First-principles data

compound & symmetry & method & result \\
\hline
monoclinic Na$_{3}$Cd$_{2}$AuO$_{6}$ & C2/m, No. 12 & r2SCAN & principal component of the electric field gradient at the cadmium site 7.76 ×10²¹ V/m²; Cd-site field-gradient asymmetry parameter 0.26 \\
CaScNi4 & F-43m & r2SCAN & principal component of the electric field gradient at the calcium site 0.00 ×10²¹ V/m²; principal component of the electric field gradient at the scandium site 0.00 ×10²¹ V/m²; principal component of the electric field gradient at the nickel site -3.25 ×10²¹ V/m²; Ni-site field-gradient asymmetry parameter 0.00; unsigned quadrupole coupling constant (QCC) of Ni 12.7 MHz; max. NQR freq. (Ni) 6.36 MHz \\
monoclinic Zr$_{2}$Pd$_{4}$Pt & C2/m, No. 12 & r2SCAN & principal component of the electric field gradient at the zirconium site 2.83 ×10²¹ V/m²; Zr-site field-gradient asymmetry parameter 0.54; unsigned quadrupole coupling constant (QCC) of Zr 12.0 MHz; max. NQR freq. (Zr) 3.43 MHz \\
Pd6Cu2Zn & Fmmm & r2SCAN & principal component of the electric field gradient at the copper site -1.10 ×10²¹ V/m²; Cu-site field-gradient asymmetry parameter 0.09; unsigned quadrupole coupling constant (QCC) of Cu 5.85 MHz; max. NQR freq. (Cu) 2.93 MHz; principal component of the electric field gradient at the zinc site -1.12 ×10²¹ V/m²; Zn-site field-gradient asymmetry parameter 0.08 \\
tetragonal Sr$_{2}$FeO$_{3}$Cl & P4/nmm, No. 129 & r2SCAN+U & principal component of the electric field gradient at the iron site 3.43 ×10²¹ V/m²; Fe-site field-gradient asymmetry parameter 0.00; principal component of the electric field gradient at the chlorine site 0.23 ×10²¹ V/m²; Cl-site field-gradient asymmetry parameter 0.00; unsigned quadrupole coupling constant (QCC) of Cl 0.463 MHz; max. NQR freq. (Cl) 0.231 MHz \\
Mg2ZnGa & Amm2 & r2SCAN & principal component of the electric field gradient at the zinc site 5.17 ×10²¹ V/m²; Zn-site field-gradient asymmetry parameter 0.10; unsigned quadrupole coupling constant (QCC) of Zn 15.3 MHz; max. NQR freq. (Zn) 4.57 MHz; principal component of the electric field gradient at the gallium site 7.95 ×10²¹ V/m²; Ga-site field-gradient asymmetry parameter 0.26 \\
tetragonal Ag$_{2}$MgSnSe$_{4}$ & I-42m, No. 121 & r2SCAN+rVV10 & principal component of the electric field gradient at the tin site 1.61 ×10²¹ V/m²; Sn-site field-gradient asymmetry parameter 0.00; principal component of the electric field gradient at the selenium site 28.7 ×10²¹ V/m²; Se-site field-gradient asymmetry parameter 0.12 \\
KFeHfS3 & P21/m & r2SCAN & principal component of the electric field gradient at the hafnium site 4.80 ×10²¹ V/m²; Hf-site field-gradient asymmetry parameter 0.61; unsigned quadrupole coupling constant (QCC) of Hf 391 MHz; max. NQR freq. (Hf) 80.6 MHz \\
rhombohedral Sr$_{6}$ScCr(BO$_{3}$)$_{6}$ & R-3, No. 148 & r2SCAN+U & principal component of the electric field gradient at the boron site 2.70 ×10²¹ V/m²; B-site field-gradient asymmetry parameter 0.18; unsigned quadrupole coupling constant (QCC) of B 2.65 MHz; max. NQR freq. (B) 1.33 MHz \\
KNI & P21/c & r2SCAN+rVV10 & principal component of the electric field gradient at the potassium site 0.70 ×10²¹ V/m²; K-site field-gradient asymmetry parameter 0.15; unsigned quadrupole coupling constant (QCC) of K 1.03 MHz; max. NQR freq. (K) 0.516 MHz; principal component of the electric field gradient at the nitrogen site -11.1 ×10²¹ V/m²; N-site field-gradient asymmetry parameter 0.00 \\
Sc4HfGa5 & P4/mmm & r2SCAN & principal component of the electric field gradient at the hafnium site 11.3 ×10²¹ V/m²; Hf-site field-gradient asymmetry parameter 0.00; unsigned quadrupole coupling constant (QCC) of Hf 919 MHz; max. NQR freq. (Hf) 197 MHz \\
orthorhombic Ba$_{3}$Cu$_{2}$Al$_{9}$ & Immm, No. 71 & r2SCAN & principal component of the electric field gradient at the copper site 0.32 ×10²¹ V/m²; Cu-site field-gradient asymmetry parameter 0.71; unsigned quadrupole coupling constant (QCC) of Cu 1.73 MHz; max. NQR freq. (Cu) 0.933 MHz \\